## clean amorphous InGaZnO$_{4}$ surface, band of the rock of CH3 bonded to two Zn (mixed with the motion of the slab's own bonds; the lower in wavenumber of 2 such; one mode per cell) at the reacting site after the step AlMe2* → AlMe* + Me* (earlier: AlMe3 monomer dissociates at its bond to Me), 1.2 nm² surface cell
r²SCAN+rVV10 results
remark: such values missed their lab check in r2SCAN+rVV10; one small patch, and a learned potential made the glass; the product may have lower forms
band position (harmonic approximation): 587 1/cm

## sinoite (N$_{2}$OSi$_{2}$), Bi substitutional on Si, μ$_{tot}$(q = 0) = 1 μB, μ$_{tot}$(q = -1) = 0 μB
HSE06 + one-dimensional multiphonon theory results
remark: other routes probably dominate; depends on where the coupling is taken; such values missed their lab check badly, and real capture can be far faster
direct nonradiative multiphonon hole capture cross section at T = 300 K, initial charge state -1: 3.1e-17 cm²
direct nonradiative multiphonon hole capture cross section at T = 150 K, initial charge state -1: 2.3e-17 cm²
direct nonradiative multiphonon hole capture cross section at T = 450 K, initial charge state -1: 5.7e-17 cm²
nonradiative hole capture coefficient at 300 K, direct multiphonon emission, for a centre initially in charge state -1: 2.4e-10 cm³/s
E$_{a}$ of the hole-capture cross-section σ$_{p}$(T) around 300 K (initial charge state q = -1): 0.03 eV

## HfZrO4 (Pc), W on Hf's site next to a vacancy of Hf, polar orthorhombic phase, Hf and Zr in alternate (001) planes, charge -3, spin 1/2, about C1 symmetry, nucleus: Zr with 7 O at 2.04 to 2.27 Å, 3.49 Å from the atom with the most spin
DD-PBE0 on HSE06 geometries results
Voronoi atomic spin population ρ: 0.004 electrons

## initially clean Ru(10$\bar{1}$0) after adsorption of 8.7 I atoms per nm², reaction HI(g) → I(surface) + 1/2 H2(g), 0.92 nm² supercell
rev-vdW-DF2//r²SCAN+rVV10 results
remark: r2SCAN+rVV10 missed its lab check; its electronic state is in doubt; r2SCAN+rVV10's magnetism here may be an artefact
integral reaction energy at this coverage, averaged from zero coverage: -1.93 eV